DFT results

Crystal  Symmetry  Case  Functional  Remark  Result
Pd4Sn  Fdd2  -  PBEsol+DMFT  -  largest lasting moment of a d shell in the paramagnet 0.018 μB; largest instantaneous moment of a d shell 0.664 μB; mass enhancement of the quasiparticles 1.045
PdNb<sub>2</sub>S<sub>6</sub>  C2/m  neutral native palladium interstitial, 27-atom supercell  PBEsol+DMFT  -  largest lasting moment of a d shell in the paramagnet 0.173 μB; largest instantaneous moment of a d shell 1.647 μB
Rh2O3(II)-type diiron trioxide  -  (100) facet, 10.3 Å thick  PBEsol+DMFT  -  largest lasting moment of a d shell in the paramagnet 4.751 μB; largest instantaneous moment of a d shell 4.774 μB
rocksalt chromium(III) nitride  Fm-3m  indium on the chromium site, 1 out of 16  PBEsol+DMFT  not the ground state  largest lasting moment of a d shell in the paramagnet 2.679 μB; largest instantaneous moment of a d shell 2.928 μB
InGaO<sub>3</sub> II  -  cobalt on the gallium site, 1 out of 8  PBEsol+DMFT  -  largest lasting moment of a d shell in the paramagnet 3.739 μB; largest instantaneous moment of a d shell 3.770 μB
Zr<sub>2</sub>VPt  P4/mmm  neutral vacant vanadium site, 32-atom supercell  PBEsol+DMFT  -  largest lasting moment of a d shell in the paramagnet 1.319 μB; largest instantaneous moment of a d shell 2.291 μB
chalcopyrite magnesium silicon arsenide  I-42d  ruthenium on the magnesium site, 1 out of 10  PBEsol+DMFT  -  largest lasting moment of a d shell in the paramagnet 1.316 μB; largest instantaneous moment of a d shell 1.797 μB
rhombohedral barium metatitanate  -  palladium on the titanium site, 1 out of 9  PBEsol+DMFT  -  largest lasting moment of a d shell in the paramagnet 0.041 μB; largest instantaneous moment of a d shell 1.111 μB
TiCu3O4  P2/m  neutral Cu vacancy (site 3 of 3), 32-atom cell  PBEsol+DMFT  -  largest lasting moment of a d shell in the paramagnet 0.909 μB; largest instantaneous moment of a d shell 1.170 μB
PdGaO<sub>2</sub>  R-3m  (11-20) facet, 8.8 Å thick  PBEsol+DMFT  -  largest lasting moment of a d shell in the paramagnet 0.354 μB; largest instantaneous moment of a d shell 0.930 μB; mass enhancement of the quasiparticles 1.839
CoTeS2  R-3m  -  PBEsol+DMFT  -  largest lasting moment of a d shell in the paramagnet 0.122 μB; largest instantaneous moment of a d shell 1.308 μB
half-Heusler MnPtSn  -  -  PBEsol+DMFT  -  largest lasting moment of a d shell in the paramagnet 3.903 μB; largest instantaneous moment of a d shell 4.005 μB
Co2PdPtNi5  Cm  -  PBEsol+DMFT  -  largest lasting moment of a d shell in the paramagnet 1.551 μB; largest instantaneous moment of a d shell 1.864 μB; mass enhancement of the quasiparticles 3.455
beta-B<sub>3</sub>Si  -  rhodium on the silicon site (site 1 of 2), 1 out of 8  PBEsol+DMFT  -  largest lasting moment of a d shell in the paramagnet 0.202 μB; largest instantaneous moment of a d shell 1.130 μB
SrAgVTe3  P21/m  (100) surface, 7.6 Å film  PBEsol+DMFT  -  largest lasting moment of a d shell in the paramagnet 2.445 μB; largest instantaneous moment of a d shell 2.775 μB
L21 MnRh<sub>2</sub>Al  -  (110) facet, 8.4 Å thick  PBEsol+DMFT  -  largest lasting moment of a d shell in the paramagnet 4.075 μB; largest instantaneous moment of a d shell 4.161 μB